With r2SCAN, we obtain for AlSb (aluminium antimonide) (space group F-43m) (in shear on (111) along [1-10], other stresses relaxed) a separation of the aluminum–antimony neighbours most extended by the load when sheared to 0% strain of 2.674 angstrom, a separation of the aluminum–antimony neighbours most extended by the load when sheared to 1.4% strain of 2.674 angstrom, a separation of the aluminum–antimony neighbours most extended by the load when sheared to 3.5% strain of 2.675 angstrom, a separation of the aluminum–antimony neighbours most extended by the load when sheared to 7% strain of 2.679 angstrom, a separation of the aluminum–antimony neighbours most extended by the load when sheared to 10.5% strain of 2.685 angstrom and a separation of the aluminum–antimony neighbours most extended by the load when sheared to 14% strain of 2.693 angstrom.